DFT results

ordered In0.75Al0.25Sb in C2, #5, neutral aluminum vacancy, 48 atoms per supercell | DFT-LDA | computed highest occupied to lowest unoccupied eigenvalue gap 0.000 eV
ordered HgS0.2Se0.2Te0.6 in Cm, #8, neutral antisite sulfur on the tellurium sublattice (site 2 of 3), 30 atoms per supercell | DFT (PBEsol) | computed highest occupied to lowest unoccupied eigenvalue gap 0.000 eV
VInCaF6 in P312, #149, neutral neon at an interstitial site, 27 atoms per supercell | HSE06 hybrid DFT | computed highest occupied to lowest unoccupied eigenvalue gap 3.237 eV | total spin moment m_s of the cell 6 μ_B | highest spin magnetic moment among all atomic sites 1.633 μ_B
ordered Hf0.5Zr0.5S0.5Se1.5 in P2/m, #10, neutral hafnium self-interstitial, 24 atoms per supercell | r2SCAN+rVV10 | computed highest occupied to lowest unoccupied eigenvalue gap 0.000 eV
TiSn2PtSe8 in P3m1, Ta substituting for Sn (site 1 of 2), 1 in 6 | HSE06 hybrid DFT | computed highest occupied to lowest unoccupied eigenvalue gap 0.000 eV
ordered Ga0.75Al0.25As0.5Sb0.5 in Pm, #6, lead replacing gallium (site 3 of 3), 1/12 substitution | r2SCAN+SOC | computed highest occupied to lowest unoccupied eigenvalue gap 0.000 eV
4H-zinc sulfide, chromium replacing zinc (site 1 of 2), 1/16 substitution | HSE06 hybrid DFT | computed highest occupied to lowest unoccupied eigenvalue gap 1.756 eV | total spin moment m_s of the cell 4 μ_B | highest spin magnetic moment among all atomic sites 3.576 μ_B
Rb2PdI6 in Fm-3m, Ba substituting for Rb, 1 in 8 | r2SCAN+rVV10 | computed highest occupied to lowest unoccupied eigenvalue gap 0.000 eV
Hf2Zr2SSe7 in P3m1, neutral Hf interstitial, 48-atom cell | TM | computed highest occupied to lowest unoccupied eigenvalue gap 0.000 eV
Al2Ru in I4/mmm, #139, mercury replacing aluminum, with 10% mercury | DFT-LDA | computed highest occupied to lowest unoccupied eigenvalue gap 0.000 eV
SnCdO2 in Pmm2, #25, neutral antisite cadmium on the tin sublattice (site 1 of 2), 24 atoms per supercell | mBEEF (remark: doubtful: a label or description may not fit the structure that was computed) | computed highest occupied to lowest unoccupied eigenvalue gap 0.497 eV
LiF2H in P63/mmc, neutral H vacancy, 32-atom cell | ωB97X | computed highest occupied to lowest unoccupied eigenvalue gap 9.678 eV | total spin moment m_s of the cell 1 μ_B | highest spin magnetic moment among all atomic sites 0.461 μ_B